DFT results

fluorinated α-Al2O3(0001), with 10.2 F per nm², ligand transfer F* + Al(CH3)3 → CH3* + AlF(CH3)2, which hands CH3 to a top Al atom (originally bonded to 2 O and 2 F), 1.37 nm² cell by HSE06-D3(BJ)//r2SCAN+rVV10 (remark: r2SCAN+rVV10 missed its lab check on barriers; a higher saddle may lie on the way; the saddle may be that of another motion; the starting site has a lower form) → activation barrier (from the adsorbed state) 0.19 eV, transition-state energy (relative to the separated reactants) -1.30 eV, reverse barrier (from the adsorbed products) 0.31 eV, overall barrier (largest rise from any state to a later one, desorption included) 1.13 eV
bcc Mo(110)/Cl (12.5 atoms/nm²)/bcc Mo(110) interface, stacking from bottom to top, close-packed rows parallel by r2SCAN + Landauer transport (remark: this method missed its lab check on sharp joins of pure metals; an idealized interface; tunneling, so only an order of magnitude) → specific resistance 196 fΩ m², mean electron reflection probability 99.6 %, Landauer conductance per area 0.005070 ×10¹⁵ S/m²
clean Ir(111), reaction NH3 → NH2* + H* (dissociative adsorption), 1.02 nm² supercell by r2SCAN+rVV10 → Bader charge of the reacting N atom at the transition state -1.01 e, Bader charge of the reacting H atom at the transition state 0.13 e
polar Pca2_1 ZrO$_{2}$(001) slab between the (111) faces of two iridium electrodes shorted together, 8 cation layers thick, fcc Ir strained to match the film, abrupt interfaces, single domain, polarization referenced to cubic fluorite by PBEsol on r2SCAN+rVV10 geometries (remark: the same calculation in HSE06 missed its lab check; the electrode is strained by up to 6.2%) → electron barrier (interface that the polarization points away from) 2.26 eV, electron barrier (interface that the polarization points toward) 1.99 eV, hole barrier (interface that the polarization points away from) 1.60 eV, hole barrier (interface that the polarization points toward) 1.87 eV
amorphous SiO2 with 4.1 OH per nm², reaction O-H* + HfCl4 → O-HfCl3* + HCl at a full inhibitor layer of benzotriazole (bound by benzotriazole + OH* → C6H4N3* + H2O; 2.1 per nm²), less one molecule per cell,, 1.45 nm² cell by HSE06-D3(BJ)//r2SCAN+rVV10 (remark: not checked against measurements; one patch of a glass that a learned potential made; the reference layer relaxed to a lower form; the slab has a lower form) → transition-state energy (relative to the separated reactants) -0.16 eV, activation barrier (from the adsorbed state) 1.27 eV, shift of the transition-state energy by the inhibitor (inhibited less uninhibited surface, each at its best site) 0.58 eV, reaction energy (from the separated reactants to the adsorbed products) -0.44 eV, reaction energy (from the separated reactants to the separated products) -0.49 eV
the reaction AlH(Me-amd)* → AlH* + Me-amd* on Al-terminated θ-CuAl2(001), Me-amd: N,N'-dimethylacetamidinate by harmonic transition-state theory on r2SCAN+rVV10//rev-vdW-DF2 (remark: the same calculation in rev-vdW-DF2 missed its lab check on barriers) → log10 of the forward rate constant in s⁻¹ (200 °C) 8.5, log10 of the forward rate constant in s⁻¹ (300 °C) 9.5, log10 of the forward rate constant in s⁻¹ (400 °C) 10.3, log10 of the backward rate constant in s⁻¹ (300 °C, per site at unit coverages) 8.1
O-vacancy defect near the interface of an amorphous La$_{2}$O$_{3}$ film on amorphous SiO$_{2}$, 1.8 Å into the amorphous La2O3 from interface 1, total charge 0, reaction: the O vacancy + H2 → 2 H on its cations by HSE06 + transition-state theory with a kT/h prefactor (remark: one path at one site in one model; the products have a lower arrangement; a lower spin state wasn't relaxed; not checked against measurements) → log10 of the zero-point-corrected reverse rate per second (at 125 °C) -22.5, log10 of the zero-point-corrected reverse rate per second (at 400 °C) -7.8
Cu substituting for W in amorphous W$_{4}$N, avg. over sites by PBEsol on r2SCAN geometries (remark: not checked against measurements; a learned potential made the glass; sites were chosen for an easy hop of the host's atom) → binding energy to a neighbouring W vacancy (positive if they attract) 0.00 eV, barrier to hop into a neighbouring W vacancy 0.38 eV, activation energy of the vacancy hop relative to W's own (barrier difference less binding) -0.29 eV
dissociation of adsorbed SiH$_{3}$SiH into adsorbed SiH$_{3}$ and SiH on Si-terminated hexagonal MoSi$_{2}$(10$\bar{1}$1) by r2SCAN+rVV10//rev-vdW-DF2 (remark: not checked against measurements; the surface itself rearranges) → reaction energy (each species adsorbed separately) -0.34 eV
cobalt in P6$_{3}$/mmc, under [0001] uniaxial compressive stress by PBEsol → distance between the Co-Co neighbours that the load stretches most (at 0% compressive strain) 2.457 Å, distance between the Co-Co neighbours that the load stretches most (at 0.8% compressive strain) 2.462 Å, distance between the Co-Co neighbours that the load stretches most (at 2% compressive strain) 2.469 Å, distance between the Co-Co neighbours that the load stretches most (at 4% compressive strain) 2.482 Å, distance between the Co-Co neighbours that the load stretches most (at 6% compressive strain) 2.498 Å, distance between the Co-Co neighbours that the load stretches most (at 8% compressive strain) 2.516 Å
reaction of gaseous Ti(C$_{6}$H$_{6}$)$_{2}$ with 2 SiH$_{4}$(g) to give solid TiSi$_{2}$, 2 C$_{6}$H$_{6}$(g) and 4 H$_{2}$(g) by ωB97M-V with measured sublimation enthalpies and rev-vdW-DF2's formation energy of the solid (remark: this method missed its lab check) → reaction enthalpy at 298 K -2.81 eV
amorphous HfO$_{2}$ with a surface OH concentration of 6.7 per nm², reaction O-H* + HfCl4 → O-HfCl3* + HCl (first ligand exchange), 1.19 nm² supercell by transition-state theory on HSE06-D3(BJ)//r2SCAN+rVV10 (remark: r2SCAN+rVV10 missed its lab check on barriers; one patch of a glass that a learned potential made; the products lie above the transition state) → log10 of the rate constant of crossing the barrier in s⁻¹ (from the adsorbed state, 100 °C) -2.3, log10 of the rate constant of crossing the barrier in s⁻¹ (from the adsorbed state, 200 °C) 0.7, log10 of the rate constant of crossing the barrier in s⁻¹ (from the adsorbed state, 300 °C) 2.7, log10 of the rate constant of crossing the barrier in s⁻¹ (from the adsorbed state, 400 °C) 4.1
F on O's site in amorphous In-Ga-Zn oxide (In:Ga:Zn = 3:1:1), at an O site originally bonded to In at 2.06 Å, In at 2.06 Å, In at 2.17 Å, Fermi level at the conduction band minimum, against ½F2 and ½O2 by HSE06 (remark: a learned potential made the glass; not checked against measurements; one site in one model) → formation energy (charge +1) -1.37 eV, formation energy (charge -1) -0.56 eV
amorphous Si$_{36}$F$_{8}$O$_{68}$ representing fluorosilicate glass (SiOF) with 7 at.% F, one H2O molecule, bottleneck of one cell, ring atoms: 8 Si and 8 O, center to nearest atom of unperturbed glass: 1.72 Å, shortest contact: 1.91 Å for H–F by PBE0-D3(BJ) on r2SCAN+rVV10 geometries (remark: not checked against measurements; the glass is a bond-switching model) → barrier to permeation (highest point of the easiest path through the glass, relative to the free gas) 0.26 eV, barrier to diffusion (highest point of the easiest path through the glass, relative to the lowest site) 0.70 eV
rock-salt TiN in Fm-3m, Si on Ti's site by r2SCAN (remark: not checked against measurements) → isotropic principal value of the elastic dipole (positive if it expands the crystal) -5.1 eV
O vacancy in TaN(001)/a-HfO$_{2}$/TaN(001), within the amorphous HfO$_{2}$ layer, d = 3.7 Å from the electrode's outermost plane, interface 2, 3 Hf neighbours, 8.0×10¹³ cm^-2 by LAK (remark: one site in one model; only its sign was checked against measurements) → shift of the electron barrier (positive if the effective work function rises) -0.02 eV